DFT-r2SCAN run on InRuO4 [P21/c] finished: pressure coefficient of the band gap dE_g/dP = -3.6 meV/GPa, computed change in band gap per unit volumetric strain = 0.69 eV, computed direct band gap deformation potential ∂Eg,dir/∂ln V = 0.42 eV, fractional change in magnetic moment per fractional change in volume = 0.59, modulus of hydrostatic compression = 195 GPa